DFT results

formula  space group  system  functional  remark  result
Ga$_2$LaPdZn  I$\bar{4}$m2  (100) surface, 6.5 Å film  HSE12s  -  electronic density of states near the Fermi level (within about 0.2 eV) 0.541 states/eV per atom
CaPZr  P4/nmm  (001) surface, 7.7 Å film  rVV10  -  electronic density of states near the Fermi level (within about 0.2 eV) 0.400 states/eV per atom
TeZr$_3$  P4/mmm  (110) surface, 10.5 Å film  r2SCAN  -  electronic density of states near the Fermi level (within about 0.2 eV) 1.001 states/eV per atom
Co3PtNi2  I41/amd  (001) surface, 15.8 Å film  SOGGA  -  electronic density of states near the Fermi level (within about 0.2 eV) 1.235 states/eV per atom; spin polarization near the Fermi level -75.59 %; maximum spin magnetic moment on a single atom 1.929 μ_B
AuCu$_4$  Immm  (010) surface, 5.3 Å film  r2SCAN+D4  -  electronic density of states near the Fermi level (within about 0.2 eV) 0.285 states/eV per atom
AuCo$_2$Hf$_2$  P4/mbm  -  HSE03  -  electronic density of states near the Fermi level (within about 0.2 eV) 0.673 states/eV per atom
Al$_3$Mg$_2$Rh  P6$_3$/mmc  (10$\bar{1}$0) surface, 9.1 Å film  PBEsol  doubtful  electronic density of states near the Fermi level (within about 0.2 eV) 0.458 states/eV per atom
Al$_3$NiSc$_3$Si$_2$  -  (10$\bar{1}$0)-oriented slab, about 11 Å thick (on the ordered crystal's own axes), with Y for the outermost Sc  PBEsol  -  electronic density of states near the Fermi level (within about 0.2 eV) 0.320 states/eV per atom
Fe$_7$Ir  I4/mmm  -  PBEsol  -  electronic density of states near the Fermi level (within about 0.2 eV) 0.899 states/eV per atom; spin polarization near the Fermi level 29.69 %; VRH shear modulus G 95.70 GPa; aggregate Young's modulus Y (VRH) 249.6 GPa; c$_{11}$ 353.5 GPa; c$_{12}$ 104.1 GPa
IrLaSb  P$\bar{6}$2m  -  r2SCAN  -  electronic density of states near the Fermi level (within about 0.2 eV) 0.567 states/eV per atom; VRH shear modulus G 32.81 GPa; aggregate Young's modulus Y (VRH) 89.57 GPa; c$_{11}$ 143.1 GPa; c$_{12}$ 98.56 GPa; c$_{13}$ 88.67 GPa
Mg3AgCu2  P4/mmm  (110) surface, 8.8 Å film  TASK  doubtful  electronic density of states near the Fermi level (within about 0.2 eV) 0.348 states/eV per atom
Cu$_4$MnSe$_4$  I$\bar{4}$2m  (001) surface, 11.1 Å film  PBEsol  -  electronic density of states near the Fermi level (within about 0.2 eV) 0.411 states/eV per atom; spin polarization near the Fermi level 95.43 %; maximum spin magnetic moment on a single atom 3.190 μ_B
Mo$_3$V  Fm$\bar{3}$m  (110) surface, 8.7 Å film  HISS  doubtful  electronic density of states near the Fermi level (within about 0.2 eV) 0.497 states/eV per atom
B$_4$La$_3$  Immm  -  r2SCAN  -  electronic density of states near the Fermi level (within about 0.2 eV) 0.663 states/eV per atom
Cl$_2$F$_4$Rb$_2$W  C2/m  (010) surface, 12.3 Å film  MS-PBEl  -  electronic density of states near the Fermi level (within about 0.2 eV) 1.144 states/eV per atom
Ni6BSn2  Fm-3m  (111) surface, 4.3 Å film  PBEsol  doubtful  electronic density of states near the Fermi level (within about 0.2 eV) 0.753 states/eV per atom
SnTa$_2$  I4/mmm  -  HSE06  -  electronic density of states near the Fermi level (within about 0.2 eV) 0.321 states/eV per atom; average v$_F$ 6.389 10⁵ m/s
Au  Im-3m  (311) surface, 9.3 Å film  PBEsol  doubtful  electronic density of states near the Fermi level (within about 0.2 eV) 0.285 states/eV per atom
MgYCu2  Fm-3m  -  MGGAC  -  electronic density of states near the Fermi level (within about 0.2 eV) 0.746 states/eV per atom; average v$_F$ 4.709 10⁵ m/s
Pd$_4$RhY$_5$  P4/mmm  (101) surface, 6.8 Å film  PBEsol  -  electronic density of states near the Fermi level (within about 0.2 eV) 0.676 states/eV per atom
IrV$_3$  Fm$\bar{3}$m  (110) surface, 8.4 Å film  r2SCAN  -  electronic density of states near the Fermi level (within about 0.2 eV) 0.853 states/eV per atom
Mo$_5$Nb$_2$Ta  I4/mmm  (100) surface, 9.0 Å film  rMS-RPBEl  -  electronic density of states near the Fermi level (within about 0.2 eV) 0.770 states/eV per atom
C$_3$Ti$_2$Zr  I4/mmm  (110) surface, 8.9 Å film  HSE06  -  electronic density of states near the Fermi level (within about 0.2 eV) 0.120 states/eV per atom
Pd2P  Cmc21  (010) surface, 8.3 Å film  r2SCAN  doubtful  electronic density of states near the Fermi level (within about 0.2 eV) 0.399 states/eV per atom
FeB-type lanthanum monosilicide  -  (001) surface, 6.0 Å film  PBEsol  -  electronic density of states near the Fermi level (within about 0.2 eV) 0.849 states/eV per atom
BiIn$_2$NiPd  P3m1  (11$\bar{2}$0) surface, 8.9 Å film  r2SCAN  -  electronic density of states near the Fermi level (within about 0.2 eV) 0.453 states/eV per atom
Al$_3$Ca$_2$  Fdd2  (100) surface, 12.7 Å film  PBEsol  -  electronic density of states near the Fermi level (within about 0.2 eV) 0.686 states/eV per atom
Cu$_2$Hf$_3$Rh  -  (110)-oriented slab, about 9 Å thick ({110} on the underlying cubic axes), with Ag for the outermost Cu  vdW-DF3-opt1  -  electronic density of states near the Fermi level (within about 0.2 eV) 0.989 states/eV per atom
Au$_6$Bi$_2$Ge  P$\bar{3}$m1  (0001) surface, 5.8 Å film  HSE03  doubtful  electronic density of states near the Fermi level (within about 0.2 eV) 0.312 states/eV per atom
Mg2YAu  Cmcm  -  r2SCAN+SOC  -  electronic density of states near the Fermi level (within about 0.2 eV) 0.579 states/eV per atom
SZn$_2$Zr$_4$  C2/m  (100) surface, 8.9 Å film  LDA  -  electronic density of states near the Fermi level (within about 0.2 eV) 1.127 states/eV per atom
Cu$_5$Rh  P4/mmm  (101) surface, 10.0 Å film  HSE06  -  electronic density of states near the Fermi level (within about 0.2 eV) 0.362 states/eV per atom